DFT results

| Crystal | Space group | System | Theory | Remark | Result |
|---|---|---|---|---|---|
| HfN7NbZr5 | R3m, #160 | neutral vacant zirconium site (site 5 of 5), 42-atom supercell | N12 | - | D(E) averaged from about 0.4 eV below to about 0.4 eV above EF 0.333 states/eV per atom |
| Au6Cu | I4/mmm, #139 | - | DFT-HSE06 | doubtful: the cells may differ in a second way, such as a distortion that only some of them made, so their differences needn't come from the stated change | atomic volume 16.8 Å^3/atom |
| AsSSi | - | neutral vacant silicon site in a sheet, 36-atom supercell | DFT-PBEsol | - | ionisation energy 5.28 eV |
| Al2CuTe6Zn2 | P1, #1 | - | PET-OMat-S (machine-learned potential) | - | vt (polycrystal) 1.659 km s⁻¹; θD^el 177.2 K |
| NTi4 | Cmmm, #65 | carbon dopant on a nitrogen site, site fraction 1/6 | HSEsol | - | D(E) averaged from about 0.4 eV below to about 0.4 eV above EF 0.431 states/eV per atom |
| Al5Ni2Pt2Ru | P4mm, #99 | tin dopant on an aluminum site (site 2 of 5), 4% Sn doping | DFT-HSE06 | - | D(E) averaged from about 0.4 eV below to about 0.4 eV above EF 0.257 states/eV per atom |
| beta-CNb2 | - | boron dopant on a carbon site (site 1 of 2), 16.7% B doping | r²SCAN+rVV10 | - | D(E) averaged from about 0.4 eV below to about 0.4 eV above EF 0.497 states/eV per atom |
| CHf2NZr2 | Cmmm, #65 | chlorine dopant on a nitrogen site, site fraction 1/4 | r²SCAN+D3(BJ) | - | substitutional energy 2.87 eV |
| TiRuSi | Pnma | (010) surface, 7.9 Å film | mTASK | - | D(E) averaged from about 0.2 eV below to about 0.2 eV above EF 0.599 states/eV per atom |
| Mo3Na2O16Te3 | C2, #5 | neutral vacant oxygen site (site 3 of 8), 24-atom supercell | TASK | - | net magnetic moment of the simulation cell (spin only) 1.999 Bohr magnetons; largest single-site spin moment (m_max) 0.939 Bohr magnetons |
| Sc6Rh5Ge | Immm | neutral Ge-on-Rh antisite (site 3 of 3), 24-atom cell | DFT-HSE06 | - | D(E) averaged from about 0.4 eV below to about 0.4 eV above EF 0.408 states/eV per atom |
| AgHS | Aem2, #39 | - | PET-OMAD-S+D3(BJ) (machine-learned potential) | - | atomic volume 16.6 Å^3/atom |
| CCaO3-IIIb | - | neutral vacant oxygen site (site 4 of 6), 40-atom supercell | DFT-r2SCAN | - | calculated max. energy gap near EF 3.691 eV; calculated ε(lowest unoccupied) − ε(highest occupied) 3.691 eV |
| YPd7Si2 | I4/mmm | neutral Si vacancy, 30-atom cell | DFT-PBEsol | - | D(E) averaged from about 0.4 eV below to about 0.4 eV above EF 0.290 states/eV per atom |
| Hf3OZr | P1, #1 | nitrogen dopant on an oxygen site (next to 5 Hf and 1 Zr), site fraction 1/6 | MACE-MPA-0 (machine-learned potential) | - | substitutional energy 1.94 eV |
| C4MoSi3 | P1, #1 | neutral vacant carbon site (site 2 of 4), vs. pure elements, 32 atoms/cell | DFT-r2SCAN | - | energy of formation 1.65 eV |
| Mo4Ta5 | I4/mmm, #139 | (110) surface plane, film thickness 20.4 Å | DFT-PBEsol | - | D(E) averaged from about 0.2 eV below to about 0.2 eV above EF 0.746 states/eV per atom |
| O3TiV | R-3, #148 | zirconium dopant on a titanium site, site fraction 1/8 | DFT-r2SCAN | - | net magnetic moment of the simulation cell (spin only) 0.000 Bohr magnetons; largest single-site spin moment (m_max) 2.031 Bohr magnetons |
| HgS | Pnma, #62 | - | PET-OMat-S+D3(BJ) (machine-learned potential) | - | Hill-averaged shear modulus GH 11.33 GPa; Young's modulus (Voigt–Reuss–Hill average) 29.03 GPa; Poisson's ratio from the Hill-averaged bulk and shear moduli 0.281 |
| MgRh4Sr | F-43m, #216 | - | PBEsol+DMFT | - | largest paramagnetic-state d-shell local moment at long times 0.146 Bohr magnetons; largest instantaneous d-shell moment m_inst 1.184 Bohr magnetons |
| Mo2N | Pmmn | neutral N vacancy, 24-atom cell | DFT (LDA) | - | D(E) averaged from about 0.4 eV below to about 0.4 eV above EF 0.545 states/eV per atom |
| HfTi2Te6 | - | sheet | r²SCAN+D3(BJ) | doubtful | largest single-site spin moment (m_max) 0.029 Bohr magnetons |
| InPd5 | R32, #155 | silver dopant on a palladium site (next to 2 In and 10 Pd), site fraction 1/20 | r²SCAN+rVV10 | doubtful | D(E) averaged from about 0.4 eV below to about 0.4 eV above EF 0.738 states/eV per atom |
| ScSe | P63/mmc, #194 | - | DFT-PBEsol | - | D(E) averaged from about 0.4 eV below to about 0.4 eV above EF 0.674 states/eV per atom |